| Compound | Symmetry | Case | Method | Result |
|---|---|---|---|---|
| Al35AsBeC26 | Cm, No. 8 | interstitial hydrogen atom | r2SCAN, against HSE06's band edges | defect's donor level, below the conduction-band bottom 0.59 eV; defect's acceptor level, above the valence-band top 0.69 eV; defect's deepest level, from the nearer band edge 0.59 eV; formation energy of interstitial H⁺ at the valence-band top 0.48 eV |
| Ge2RuS14Y6 | P3, No. 143 | interstitial hydrogen atom | r2SCAN, against HSE06's band edges | defect's donor level, below the conduction-band bottom 0.84 eV; defect's acceptor level, above the valence-band top 1.35 eV; defect's deepest level, from the nearer band edge 0.84 eV; formation energy of interstitial H⁺ at the valence-band top, from H2 gas 0.34 eV |
| I9In4Na5 | I4/mmm, No. 139 | interstitial hydrogen atom | r2SCAN+rVV10, against HSE06's band edges | defect's donor level, below the conduction-band bottom 1.72 eV; defect's acceptor level, above the valence-band top 0.68 eV; defect's deepest level, from the nearer band edge 0.68 eV; formation energy of interstitial H⁺ at the valence-band top 1.07 eV |
| jervisite (NaO6ScSi2) | - | boron substituting for silicon | r2SCAN, against HSE06's band edges | defect's donor level, below the conduction-band bottom 6.17 eV |
| wurtzite BSb | - | interstitial hydrogen atom | r2SCAN, against HSE06's band edges | defect's donor level, below the conduction-band bottom 1.16 eV; defect's acceptor level, above the valence-band top 0.19 eV; defect's deepest level, from the nearer band edge 0.19 eV; formation energy of interstitial H⁺ at the valence-band top 2.28 eV |
| AlIn2LiSb2Te2 | P-42_1m, No. 113 | interstitial hydrogen atom | r2SCAN+rVV10, against HSE06's band edges | defect's donor level, below the conduction-band bottom 0.55 eV; defect's acceptor level, above the valence-band top 0.72 eV; defect's deepest level, from the nearer band edge 0.55 eV; formation energy of interstitial H⁺ at the valence-band top 1.08 eV |
| ThPI | R-3m | Si on P's site | r2SCAN+rVV10, against HSE06's band edges | defect's donor level, below the conduction-band bottom 0.75 eV; defect's acceptor level, above the valence-band top 1.04 eV; defect's deepest level, from the nearer band edge 0.75 eV; peak energy of the acceptor's emission 0.47 eV; defect's classical barrier to capture 0.13 eV |
| OSeZr | P2_13, No. 198 | nitrogen substituting for oxygen | r2SCAN, against HSE06's band edges | defect's donor level, below the conduction-band bottom 2.51 eV; dopant acceptor level above the valence-band top 0.44 eV; defect's deepest level, from the nearer band edge 0.44 eV |
| O5Sc2Ti | Cmc2_1, No. 36 | interstitial fluorine atom | r2SCAN, against HSE06's band edges | defect's donor level, below the conduction-band bottom 3.43 eV; defect's deepest level, from the nearer band edge 1.55 eV; defect's acceptor level, above the valence-band top 1.55 eV |
| AlAs3In2 | Cc, No. 9 | interstitial hydrogen atom | r2SCAN+rVV10, against HSE06's band edges | defect's donor level, below the conduction-band bottom 0.35 eV; defect's acceptor level, above the valence-band top 0.86 eV; defect's deepest level, from the nearer band edge 0.35 eV; formation energy of interstitial H⁺ at the valence-band top 1.15 eV |
| NaSiB3 | R-3m | interstitial H | r2SCAN+rVV10, against HSE06's band edges | defect's donor level, below the conduction-band bottom 1.40 eV; defect's acceptor level, above the valence-band top 2.00 eV; defect's deepest level, from the nearer band edge 1.40 eV; formation energy of interstitial H⁺ at the valence-band top 0.63 eV |
| K2PdS12Si5 | P4/mbm, No. 127 | phosphorus substituting for sulfur | r2SCAN, against HSE06's band edges | defect's donor level, below the conduction-band bottom 2.76 eV; defect's deepest level, from the nearer band edge 1.29 eV; defect's acceptor level, above the valence-band top 1.29 eV; defect's classical barrier to capture 1.55 eV |